Task: estimate the GFN1-xTB (tight binding) result for W3MoSe8 (space group Imm2) (-1.5% biaxial strain in the (010) plane).
Answer: energy relative to the unstrained cell 5.165 meV/atom and mean in-plane stress, positive in tension -2.986 GPa

Task: estimate the GLLB-SC result for MoSSe (space group P-6m2) (+1% equibiaxial strain in (0001)).
Answer: hole mass (harmonic mean over directions) 0.729 m_e

Q: What does DFT-PBEsol give for F4KY (space group R-3m)?
A: The elastic constant C33 is 72.78 GPa, the elastic constant C44 is 27.96 GPa, the Poisson's ratio (Hill average) is 0.271, the longitudinal speed of sound in a polycrystal is 5.105 km/s, the transverse speed of sound in a polycrystal is 2.864 km/s and the elastic Debye temperature is 379.2 K.

Q: What does DFT-PBEsol give for Mn3PtN (space group R-3m) (at 8 GPa)?
A: The density of states within about 0.4 eV of the Fermi level is 1.185 states/eV per atom and the largest spin moment on one atom is 1.398 μB.

Task: estimate the DFT-PBEsol result for ordered Si0.5Ge0.5 (space group Cm) (under biaxial strain of +1.6% in the (010) plane, other dimensions fixed).
Answer: calculated band gap 0.4 eV
Experiment gives Si0.5Ge0.5 (alloy, amorphous) an optical gap of 1.45 eV (film, hydrogenated a-Si,Ge:H, about 50 at.% Ge, glow discharge, Tauc plot).

Q: What does DFT-PBEsol give for O4SiZr (space group P2/c) (under 8 GPa)?
A: The calculated band gap is 3.3 eV.
In experiments on O4SiZr (amorphous) at ambient pressure, the band gap is 6.0 eV.

Q: What does DFT-PBEsol give for Cd3S2Se (space group P31m)?
A: The mean electron mass is 0.09 electron masses.

Task: estimate the PBE+D3(BJ) result for GaInSeTe (space group P-6m2).
Answer: energy of formation -0.4 eV per atom

Q: What does DFT-PBE give for B4CoLu2Ru5 (space group Cmmm)?
A: The density of states within about 0.4 eV of the Fermi level is 0.638 states/eV per atom.

Q: What does PET-OMat-S (machine-learned potential) give for Br3CuPRb4 (space group P-6m2)?
A: The bulk modulus is 14 GPa.

Q: What does DFT-PBEsol give for KFeSe2 (space group C2/c)?
A: The calculated band gap is 0.3 eV.

Task: estimate the MACE-MPA-0 (machine-learned potential) result for Sr2HfZrO6 (space group P4/m).
Answer: elastic constant C44 89.05 GPa, Poisson's ratio (Hill average) 0.243, longitudinal speed of sound in a polycrystal 6.568 km/s, transverse speed of sound in a polycrystal 3.826 km/s and elastic Debye temperature 521.9 K

Task: estimate the DFT-PBEsol result for Al7Ni (space group P-6m2) (+2.25% equibiaxial strain in (0001)).
Answer: strain normal to the (0001) plane -1.322 %

Task: estimate the MS2 result for BaCaO6Zr2 (space group I-42m).
Answer: energy of formation -3.5 eV per atom

Q: What does PET-OMat-S (machine-learned potential) give for L12 Fe3Ni (-1.2% equibiaxial strain in (111))?
A: The volume is 10 Å³ per atom.

Q: What does rev-vdW-DF2 give for CGeO6Pb (space group P2)?
A: The calculated smallest direct gap is 1.147 eV.

Q: What does DFT (r2SCAN) give for CsF7Rb2V (space group P4/mbm)?
A: The largest spin moment on one atom is 0.960 μB.

Task: estimate the DFT-PBEsol result for Al3AsPSb (space group P3m1).
Answer: bulk modulus 68 GPa

Task: estimate the DFT (LDA) result for Al2Ga2In3P7 (space group R3m) (-1.2% equibiaxial strain in (10-10)).
Answer: lattice constant a 3.970 Å, lattice constant c 67.21 Å, density 4.142 g/cm³, mean distance to the nearest neighbour 2.365 Å, shortest distance from Al to its first shell of neighbours 2.323 Å and longest distance from Al to its first shell of neighbours 2.396 Å

Task: estimate the r²SCAN+D3(BJ) result for Te (space group Pm-3m) (-3.6% equibiaxial strain in (001)) (remark: doubtful).
Answer: density of states at the Fermi level 0.543 states/eV per atom and mean Fermi velocity 15.45 10⁵ m/s

Task: estimate the rSCAN result for tetragonal NbRu.
Answer: calculated band gap 0.0 eV

Q: What does GW (G₀W₀@PBE) give for t-O2Zr (-2.4% axial strain in the [001] direction)?
A: The calculated smallest direct gap is 5.317 eV.
As measured, O2Zr (tetragonal, P42/nmc) has a smallest direct gap of 5.87 eV (film, nanostructure, 5 nm layers in Al2O3 nanolaminate, Al2O3 absorption subtracted, optical transmission and reflection).

Task: estimate the DFT-PBEsol result for Cd2N2Zn (space group I4/mmm).
Answer: density of states within about 0.2 eV of the Fermi level 0.096 states/eV per atom, shear modulus (Hill average) 28.52 GPa, Young's modulus (Hill average) 78.78 GPa, elastic constant C11 178.7 GPa, elastic constant C12 83.26 GPa and elastic constant C13 67.25 GPa

Task: estimate the DFT-PBEsol result for cuprite (Cu2O) (under biaxial strain of +2.4% in the (001) plane, other dimensions fixed).
Answer: mean electron mass 0.92 electron masses
Experiment gives unstrained Cu2O (Pn-3m) an electron mass of 0.96 m_e.